Calculated properties

HfSe (11-20) (P-6m2, #187), 8.7 Å film | DFT-PBEsol | surface energy: 1.71 J/m2
beta-Si3N4 (P63/m), (0001) surface, 4.4 Å film | DFT-PBE | surface energy: 2.81 J/m2 [experimental value: Si3N4 (phase not stated): mean surface energy = 1.8 J/m² (clean powder surface)]
Ca3Cu2O4Cl2 (101) (I4/mmm, #139), 11.5 Å film | DFT-PBE | surface energy: 0.71 J/m2
ZrTiN2 (P4/mmm), (110) surface, 8.8 Å film | DFT-PBEsol | surface energy: 1.48 J/m2
WC-type NbN (P-6m2), (11-20) surface, 5.9 Å film | DFT-PBE | surface energy: 2.83 J/m2
L1₁-ordered PtCu (10-10), 6.3 Å film | BLYP (remark: doubtful: it includes the strain energy of another functional's geometry) | surface energy: 1.12 J/m2
tetragonal HfO2 (100), 9.0 Å film | DFT (LDA) (remark: doubtful: it includes the strain energy of another functional's geometry) | surface energy: 2.08 J/m2
InY2AlN4 (11-20) (P3m1, #156), 7.2 Å film | RPBE (remark: doubtful: it includes the strain energy of another functional's geometry) | surface energy: 0.86 J/m2
Li2Ag (11-20) (R3m, #160), 4.4 Å film | MACE-MPA-0 (machine-learned potential) | surface energy: 0.57 J/m2
TaP (11-20) (P-6m2, #187), 6.6 Å film | RPBE (remark: doubtful: it includes the strain energy of another functional's geometry) | surface energy: 2.38 J/m2
AuNiSb2 (P-3m1), (11-20) surface, 4.2 Å film | PET-OMat-S (machine-learned potential) | surface energy: 0.56 J/m2
SnGeSeTe (R3m), (11-20) surface, 8.4 Å film | r2SCAN+rVV10 (remark: doubtful: it includes the strain energy of another functional's geometry) | surface energy: 0.39 J/m2
Ag3Cd (0001) (P63/mmc, #194), 4.8 Å film | WC (remark: doubtful: it includes the strain energy of another functional's geometry) | surface energy: 0.87 J/m2
rock-salt KI (001), 7.0 Å film | DFT-PBEsol | surface energy: 0.09 J/m2 [experimental value: surface energy = 0.139 J/m² ((001) face, extrapolated to 0 K, cleavage or contact angle)]
ordered Ta0.5Nb0.5N (11-20) (P-6m2, #187), 7.4 Å film | DFT-PBE | surface energy: 2.50 J/m2
θ-Al2O3 (C2/m), (100) surface, 17.4 Å film | DFT (r2SCAN) (remark: doubtful: it includes the strain energy of another functional's geometry) | surface energy: 0.87 J/m2 [experimental value: Al2O3 (phase not stated): mean surface energy = 0.905 J/m² (face)]
GaAl4As4Sb (R3m), (11-20) surface, 6.2 Å film | optB88-vdW (remark: doubtful: it includes the strain energy of another functional's geometry) | surface energy: 0.82 J/m2
ordered Ta0.5Nb0.5P (010) (Pc, #7), 4.7 Å film | MACE-MPA-0 (machine-learned potential) | surface energy: 1.87 J/m2
Fe4Co (001) (I4/mmm, #139), 7.0 Å film | DFT-PBEsol | surface energy: 3.03 J/m2
HfNbN2 (010) (C2/m, #12), 4.6 Å film | MACE-MPA-0 (machine-learned potential) | surface energy: 2.17 J/m2
VN (P63/mmc), (10-10) surface, 7.1 Å film | DFT-PBE | surface energy: 2.06 J/m2
ordered TiGa0.5Al0.5 (110) (Pmmm, #47), 6.9 Å film | DFT-PBEsol | surface energy: 1.82 J/m2
α-Bi2Pd (010), 8.5 Å film | DFT-PBE (remark: doubtful: it includes the strain energy of another functional's geometry) | surface energy: 0.62 J/m2
SnGeSb2Te5 (Cm), (010) surface, 12.4 Å film | DFT (r2SCAN) (remark: doubtful: it includes the strain energy of another functional's geometry) | surface energy: 0.15 J/m2
MgAl2 (010) (Cmmm, #65), 6.3 Å film | EAM (force field) | surface energy: 0.72 J/m2
ordered In0.8Al0.2P (100) (I-4, #82), 4.6 Å film | DFT-PBE | surface energy: 0.90 J/m2
PdPtSn8 (C222), (100) surface, 9.6 Å film | DFT-PBEsol | surface energy: 0.89 J/m2
CrP (P63/mmc), (11-20) surface, 7.6 Å film | DFT-PBE (remark: doubtful: it includes the strain energy of another functional's geometry) | surface energy: 1.97 J/m2
InAlPAs (010) (Cc, #9), 8.2 Å film | RPBE (remark: doubtful: it includes the strain energy of another functional's geometry) | surface energy: 0.55 J/m2
SnGe4C (11-20) (P3m1, #156), 3.9 Å film | DFT-PBE | surface energy: 0.30 J/m2
SrSnS3 (010) (Pnma, #62), 5.8 Å film | DFT-PBEsol | surface energy: 0.54 J/m2
RbGdS2 (R-3m), (11-20) surface, 4.1 Å film | PET-OMat-S+D3(BJ) (machine-learned potential) | surface energy: 0.64 J/m2